Computed values

With HSE06, we obtain for near-interface W_Zn plus H in an a-Al2O3/a-InGaZn4O7 stack (6.9 angstroms inside the InGaZn4O7 (amorphous) from interface 1) (remark: one site in one model; not checked against measurements) a passivation reaction energy at the midgap Fermi level of amorphous InGaZn4O7, chemical potential set by H2 molecules (negative if exothermic) of -0.88 eV.

Calculations on O vacancy with 2 added H atoms near the amorphous HfO2/amorphous InGa3Zn2O8 interface (1.4 angstroms inside the InGa3Zn2O8 (amorphous) from interface 1) with r2SCAN (remark: one site in one model; includes a wider rearrangement of the stack; a lower structure may be missing; the passivant doesn't stay bonded at the defect; not checked against measurements) yield a passivation reaction energy at the midgap Fermi level of amorphous InGa3Zn2O8, chemical potential set by H2 molecules (negative if exothermic) of -2.92 eV.

With r2SCAN, we obtain for Mg on Ga's site with added H near the interface of Si3N4 on the polar faces of GaN (3.2 Å into the GaN from interface 1, the Ga face, (0001), of GaN against Si3N4) (remark: one site in one model; its depth differs with its charge; not checked against measurements) an E_pass (vs. H2 molecules, EF at GaN midgap, exothermic if negative) of -1.21 eV.

With r2SCAN, we obtain for S replacing one Si atom near the interface of the Si4O5N2/Si(001) stack after H addition (d_int = 2.9 Å (in Si, from interface #1)) (remark: one site in one model; not checked against measurements) a passivation reaction energy ΔEr (products minus reactants, H2 molecules as the atom reservoir, EF at mid-gap of Si) of -0.60 eV.